PBEsol predicts that monoclinic potassium azide (KN₃) in C2/m has a highest zone-centre vibration of the computed cell of 2205 cm⁻¹.
PBEsol gives monoclinic Al3 As3 Ga1 In2 P3 in Cm a highest zone-centre vibration of the computed cell of 414.8 cm⁻¹, an energy of mixing from AlGaPAs and AlInPAs in the R3m structure of -2.775 meV/atom and a hole mass (harmonic mean over directions) of 0.201 m_e.